Mn2AuZn [P4/mmm]
functional: LDA (VWN)
remark: not the ground state
net spin moment: 1.85 μ_B/atom

FeSb [P63/mmc], spins ferromagnetic
functional: PBE
net spin moment: 0.65 μ_B/atom

tetragonal LaMn$_9$Si$_2$ [No. 141]
functional: PBE
net spin moment: 0.80 μ_B/atom

Cs4RhPtF12 [P-3m1]
functional: r2SCAN
net spin moment: 0.06 μ_B/atom

hexagonal LaFeNi$_4$ [No. 187]
functional: PBE
net spin moment: 0.64 μ_B/atom

TiCrN2 [P4/mmm]
functional: revTPSS
net spin moment: 0.61 μ_B/atom

monoclinic Sr$_3$ScVO$_6$ [No. 15]
functional: r2SCAN
net spin moment: 0.18 μ_B/atom

Sr2HfRuO6 [P4/mcc, No. 124]
functional: PBE
net spin moment: 0.20 μ_B/atom

triclinic FeZn$_7$Ge$_4$O$_{16}$ [No. 2]
functional: r2SCAN
net spin moment: 0.14 μ_B/atom

hexagonal VSeTe [No. 187], -3.6% biaxial strain in the (0001) plane, other dimensions held
functional: LDA
net spin moment: 0.18 μ_B/atom

Co5Pt2Cu [P3m1], +1% biaxial strain in the (0001) plane
functional: PBE
net spin moment: 1.13 μ_B/atom

Cr2As [P4/nmm], -1% biaxial strain in the (001) plane
functional: r2SCAN
remark: doubtful
net spin moment: 0.00 μ_B/atom

orthorhombic Fe$_3$CoPdAu [No. 38]
functional: r2SCAN
net spin moment: 1.82 μ_B/atom

rhombohedral VAlO$_3$ [No. 155], +1.5% biaxial strain in the (0001) plane
functional: PBEsol
net spin moment: 0.40 μ_B/atom

Co2NiPt [I4/mmm], on the lattice of Co2NiCu
functional: AM05
net spin moment: 1.03 μ_B/atom

cubic CuNi$_2$O$_4$ [No. 227]
functional: AM05
net spin moment: 0.00 μ_B/atom